Calculated properties

Q: What does r²SCAN+rVV10 give for a neutral Mg vacancy in NaMgSb [P4/nmm] (Mg-rich)?
A: The E_f is 2.66 eV.

Q: What does r2SCAN give for the (100) surface of eta6-Cu5Sn4 [C2]?
A: The E_vac − E_F is 4.53 eV.

Q: What does r2SCAN give for ZrFe6Al6 [Immm]?
A: The D_calc is 5.48 g cm⁻³, the energy relative to competing phases is -13 meV per atom, the cohesive energy (E_coh) is 4.60 eV atom⁻¹ and the N(E_F) is 0.45 per eV per atom.

Task: estimate the band alignment (HSE06, as a correction to r²SCAN+rVV10) result for the (10-1) surface of Li2NbOF5 [Cm] (against: InP).
Answer: HSE06 conduction band offset relative to InP -0.09 eV, HSE06 valence band offset (hole barrier) from InP 4.77 eV and barrier height min(Φ_e, Φ_h) from InP at the HSE06 level -0.09 eV

Task: estimate the r2SCAN result for monoclinic La2Ti2O7.
Answer: net spin moment 0.00 μB/atom

Q: What does r2SCAN give for LiBaN [P4_2/mmc]?
A: The formation energy is -0.49 eV atom⁻¹.

Task: estimate the r²SCANh result for GaAlAsP [R3m].
Answer: mean atomic volume 21.5 Å^3/atom

Task: estimate the r2SCAN result for the (0001) surface of MoAlGe [P3_212] (slab: large).
Answer: adsorption energy E_ads of N at the r2SCAN level -0.93 eV, adsorption energy E_ads of O at the r2SCAN level -1.44 eV and E_ads(N) − E_ads(O) (r2SCAN) 0.511 eV

Task: estimate the PBEsol result for Sr7Mg16PtP16 [Cm].
Answer: bulk modulus B 55 GPa

Q: What does r2SCAN give for Fe14CoGa [Cmmm]?
A: The bulk modulus B is 175 GPa.

Task: estimate the derived from a search for surface states (r²SCAN) result for BeGa2S4 [I-4].
Answer: semilocal E_g(surface)/E_g(bulk) 72 %

Task: estimate the r²SCAN+U, scaled to measurement result for Ba2ZnO3 [Pnma] (remark: relaxed in a mixed state, so perhaps too high).
Answer: r2SCAN+U-derived photon energy of Mn(II) emission 2.15 eV